First-principles data

[r²SCAN+rVV10 with PBEsol's Born charges and ε∞] perovskite SrTiO3 with 6 Sr replaced by Y and 6 Ti by Al in a supercell of 8 formula units, one quasi-random cell, stress-free, space group Pm, pseudocubic axes a ≤ b ≤ c, single domain at 0 K and fixed strain (remark: this method missed its lab check; omits the quantum motion that keeps real SrTiO3 non-polar): mean static relative permittivity = 23.3, static dielectric tensor component ε_aa = 26.0, total (electronic + ionic) dielectric constant along b = 21.2, static ε_r along c = 22.8
[rev-vdW-DF2] trimethyl(pyrrolidino)silane adsorbed on bare TiN(100), coverage 0.86 per nm², intact (remark: the same calculation in r2SCAN+rVV10 missed its lab check): adsorption energy (negative if bound) = -0.98 eV
[HSE06 hybrid DFT] α-quartz SiO2 [P3221], interstitial Ir, charge +1, spin 1, about C2 symmetry, nucleus: Si with 4 O at 1.60 to 1.63 Å, 3.4 Å from the atom with the most spin, mean of 2 alike (remark: the isotropic part lacks core polarization): isotropic ²⁹Si hyperfine parameter A_iso = 1.20 MHz, anisotropic HF interaction constant b for ²⁹Si (defined by A∥ = a + 2b) = -0.36 MHz
[scalar-relativistic ωB97M-V] an isolated pair of neutral Y and I atoms, lowest electronic state found, relative to the separate atoms (remark: not checked against measurements): energy relative to the separated atoms at R = 0.35 Å = 8160.4 eV, energy relative to the separated atoms at R = 0.4 Å = 5597.0 eV, energy relative to the separated atoms at R = 0.45 Å = 3999.1 eV, energy relative to the separated atoms at R = 0.5 Å = 2969.0 eV, energy relative to the separated atoms at R = 0.6 Å = 1726.5 eV, energy relative to the separated atoms at R = 0.7 Å = 1022.9 eV